Computed values

- Cl1 H3 O1 (No. 160): LDA (remark: doubtful: it relaxed to a cell whose proportions differ from the given one's by over 8%) minimum optical phonon frequency ω_min at the Γ point (imaginary modes negative) 213.7 1/cm
- ordered Hf₁.₅Ti₀.₅Rh (No. 99), biaxial ε_∥ = -1.5%, (001) plane: PET-OMAD-S (machine-learned potential) minimum optical phonon frequency ω_min at the Γ point (imaginary modes negative) 66.51 1/cm
- Ca2 O7 Sb2 (No. 12): Hartree-Fock minimum optical phonon frequency ω_min at the Γ point (imaginary modes negative) 86.88 1/cm
- Mo2 Ni1 Ru1 (No. 25): PBEsol minimum optical phonon frequency ω_min at the Γ point (imaginary modes negative) 72.53 1/cm, dimensionless electron–phonon coupling λ_el-ph 0.868, average distance an electron travels between collisions at 300 K 2.753 nm
- ordered AlP₀.₂As₀.₂Sb₀.₆ (No. 160): PBEsol minimum optical phonon frequency ω_min at the Γ point (imaginary modes negative) 39.27 1/cm
- ordered WSe₁.₂₅Te₀.₇₅ (No. 156), ε_[1-100] = +1%, uniaxial: r2SCAN+rVV10 minimum optical phonon frequency ω_min at the Γ point (imaginary modes negative) 14.26 1/cm
- Mg3ZnCd (Imm2): r2SCAN minimum optical phonon frequency ω_min at the Γ point (imaginary modes negative) 37.57 1/cm
- Co1 Mn1 Ta4 (No. 97): PBEsol minimum optical phonon frequency ω_min at the Γ point (imaginary modes negative) 47.77 1/cm